Simulation summary

the gas-phase ligand exchange Ti(N(CH3)2)2Cl2 + AlH3 → TiH(N(CH3)2)2Cl + AlH2Cl was studied in ωB97X-D3(BJ), where its newly formed Ti–H bond distance in product 1 equals 1.70 Å, its Ti-H Mayer BO (bond formed, product 1) equals 0.93, its Ti Hirshfeld charge (first product) equals 0.43 e, its new Al–Cl bond length in the second product equals 2.10 Å, its Mayer bond order (MBO) of the newly formed Al–Cl bond in the second product equals 1.18 and its q(Al) (Hirshfeld, second product) equals 0.52 e.